DFT results

crystal, case, theory, remark, result
clean Ru(0001) surface, "surface Ru atom (bonded to 9 Ru, and to I of the adsorbate; level with the adsorbate-free surface's top heavy atom) beside intact adsorbed HI, coverage 0.99 per nm²", PBEsol ΔSCF on r2SCAN+rVV10 geometries, "its lab check passed, but had no case like this; at best metastable, as a reacted form is lower", "EB(Ru 3d5/2) (EF = 0, calibrated to one experimental line) 279.72 eV; Ru 3d5/2 core-level shift with respect to the substrate line -0.27 eV"
"bare, unpassivated (110) RuAl", "surface Ru atom (bonded to 6 Al and 4 Ru, and to Sn of the adsorbate; level with the adsorbate-free surface's top heavy atom) beside intact adsorbed SnCl4, coverage 1.00 per nm²", RPBE ΔSCF on r2SCAN+rVV10 geometries, "its lab check passed, but had no case like this; partly dissociated, with a bond stretched by over 18%; its calibration, in a metal, may not carry over; at best metastable, as a reacted form is lower", "EB(Ru 3d5/2) (EF = 0, calibrated to one experimental line) 278.77 eV"
"hydroxylated monoclinic HfO2(-111), with 2.3 terminal OH and 2.3 bridging OH per nm²", "Ru atom (in C7H9Ru; bonded to 5 C, and to 3 O and Hf of the surface) of the adsorbed product of the step O-H* + Ru(EtCp)(dmpd) → O-Ru(EtCp)* + Hdmpd (dmpd = 2,4-dimethylpentadienyl), coverage 0.76 per nm²", PBEsol ΔSCF on r2SCAN+rVV10 geometries, "its lab check passed, but had no case like this; its calibration, in a metal, may not carry over; the product may have lower forms; less sure for a transition metal in a compound", Ru 3d5/2 XPS peak position on a binding-energy scale zeroed at the adsorbate-free surface's vacuum level and calibrated with one measured line 285.65 eV